| compound | case | theory | remark | segregation energy relative to a substitutional site in bulk NiAl (negative = favorable segregation) [eV] |
|---|---|---|---|---|
| Mn_Al at the Σ5 (210)[001] STGB of CsCl-type NiAl | substituting for Al 1.9 Å from the boundary plane, one solute atom per 0.73 nm² | r²SCAN | not checked against measurements | -0.16 |